When LaMnF6 (P21/m) is calculated with r2SCAN+U, the crystal density is 4.73 g/cm3 and the energy above the convex hull of competing phases is 35 meV/atom.

We ran r2SCAN on the Pd2TiO6(110) surface (Cmmm, #65) and found that its specific surface energy is 1.40 J m⁻².

We ran r2SCAN on HfInGa2 (I-4m2) and found that its ΔEf is -0.34 eV atom⁻¹.

When Sr4Pt5 (Cmce) is calculated with r2SCAN, the net magnetization is 0.00 μ_B/atom.

When Ta5WAs3 (Pnnm) is calculated with r2SCAN, the bulk modulus B0 is 214 GPa.

We ran r2SCAN+U on CuCrTiO4 (P31m, #157) and found that its atomic volume is 10.7 Å3/atom.

We ran a learned potential, on a structure that the potential relaxed and DFT didn't on Rh3PtIn2Sb2 (Pm, #6) and found that its volume after relaxation with a machine-learning interatomic potential instead of DFT is 18.56 Å3/atom, its MLIP formation energy (MLIP-relaxed structure, no DFT relaxation) is -0.494 eV atom⁻¹ and its machine-learned force field energy above the hull of competing phases (MLFF-optimised geometry, not optimised by DFT) is 61 meV/atom.

We ran r2SCAN on Ni3Al4 (I4/mmm, #139) and found that its net magnetization is 0.00 μ_B/atom.

When CoPdCu3Zn3 (R3m) (double counting: fixed, bands: pbesol, kelvin: 600) is calculated with PBEsol+DMFT at 600 K with a fixed double counting, paramagnetic, the DMFT spectral gap in the paramagnetic state is 0.0 eV, the DMFT mass renormalization is 1.60, the electronic specific heat coefficient γ per formula unit from dynamical mean-field theory is 19.0 mJ/(mol K²), the largest long-lived local moment along one axis in paramagnetic DMFT is 0.60 μ_B and the largest single-axis instantaneous local moment from dynamical mean-field theory is 1.42 μ_B.

When ZnSbCl7 (P-1, #2) is calculated with r2SCAN+rVV10, the ΔEf is -1.07 eV atom⁻¹.

When AgRuTaO5 (Pbam) is calculated with r2SCAN, the net magnetization is 0.00 μ_B/atom.

When Mg5MnV2O8 (Pm, #6) is calculated with r2SCAN+U, the energy gain ΔE of the spin-spiral (SS) state vs. the lowest collinear state is 4.6 meV per magnetic atom, the spin-spiral rotation angle per unit length is 464 ° per nm, the spin-spiral period length 2π/q is 8 Å and the deviation from collinearity of the nearest mutually rotated spins in the spin spiral is 69 degrees.

When Yb2MoN4 (P21/c, #14) is calculated with r2SCAN, the calculated band-gap energy is 0.27 eV.

When ZnWSiN4 (R3, #146) is calculated with r2SCAN, the crystal density is 6.09 g/cm3, the energy above the convex hull of competing phases is 88 meV/atom and the cohesive energy (E_coh) is 5.42 eV atom⁻¹.

We ran LDA+U on CoFe2In3AlO10 (R3m, #160) and found that its spin-spiral rotation angle per unit length (generalized Bloch theorem) is 360 ° per nm.

When Ba3Ru2P4 (C2/c, #15) is calculated with r2SCAN, the net magnetization is 0.00 μ_B/atom.

When CrSiO4(TeO3) (R-3m, #166) is calculated with r2SCAN+rVV10, the atomic volume is 14.4 Å3/atom.

We ran r2SCAN on Na2RuTaO6 (P21/c, #14) and found that its shear modulus G is 101 GPa and its modulus of elasticity is 247 GPa.

When Fr2Te (P63/mmc, #194) is calculated with AFQMC on the volume (against r2SCAN+rVV10), the ΔV/V (AFQMC − DFT) is -0.6 %.

We ran r2SCAN on ZrSnGe (P4/mmm, #123) and found that its net magnetization is 0.00 μ_B/atom.

When Ru4C (R-3m, #166) is calculated with r2SCAN, the crystal density is 11.53 g/cm3, the energy above the convex hull of competing phases is 90 meV/atom, the cohesive energy (E_coh) is 6.47 eV atom⁻¹ and the density of states at the Fermi energy is 0.61 per eV per atom.

We ran r2SCAN+U on CaNiScO4 (Pnma, #62) and found that its atomic volume is 13.2 Å3/atom.

We ran r2SCAN+U on Na12Co4O(CO3)8Cl3 (P-1, #2) (remark: the magnetic order is undecided) and found that its maximum on-site magnetic moment is 2.64 μ_B, its saturation magnetisation μ_0M_s is 0.09 T and its ferromagnetic stabilization energy relative to the lowest competing magnetic order is -3 meV per magnetic atom.

When Mo5P3 (Amm2, #38) is calculated with r2SCAN+rVV10, the net magnetization is 0.00 μ_B/atom.

When CoP2 (Pa-3, #205) is calculated with r2SCAN, the net magnetization is 0.00 μ_B/atom.

When Y2GaP3 (I4/mmm) is calculated with r2SCAN+rVV10, the net magnetization is 0.00 μ_B/atom.

When 2H-NbTe2 (P63/mmc, #194) is calculated with r2SCAN+rVV10 (remark: the magnetic order is undecided), the maximum on-site magnetic moment is 0.59 μ_B, the saturation magnetisation μ_0M_s is 0.00 T, the magnitude of the spin polarisation P at the Fermi energy is 0.00 % and the ferromagnetic stabilization energy relative to the lowest competing magnetic order is -1 meV per magnetic atom.

When Mn2Pd (Cmmm, #65) is calculated with r2SCAN, the net magnetization is 0.00 μ_B/atom.

When AuRe3Se4 (P-1) is calculated with r2SCAN+rVV10, the ΔEf is -0.23 eV atom⁻¹.

When CoPdZrO6 (Pca21, #29) is calculated with r2SCAN+U, the calculated band-gap energy is 0.05 eV.

When AgAuO·H2O (P1) (no spin) is calculated with r2SCAN+rVV10, the ΔEf is -0.58 eV atom⁻¹.

We ran r2SCAN on BaSrY2S5 (Pnnm, #58) and found that its atomic volume is 26.5 Å3/atom.